DFT results

Within r2SCAN+rVV10, a loss peak (mostly the O-H stretch of hydrogen-bonded OH bonded to Si) in the infrared difference spectrum (after less before, reacting groups only, field normal to the surface, 20 cm-1 line width) of the step O-H* + O-Ru(EtCp)* → (O)2Ru* + EtCpH (earlier: Ru(EtCp)(dmpd) binds at O-H and loses dmpd as Hdmpd; dmpd = 2,4-dimethylpentadienyl) on amorphous SiO2 with 4.1 OH per nm² (1.5 nm² cell) (remark: not checked against measurements; one small patch, and a learned potential made the glass; the product may have lower forms) is found to have an infrared intensity lost (per cell, as that of one line of the same height) of 16 km/mol.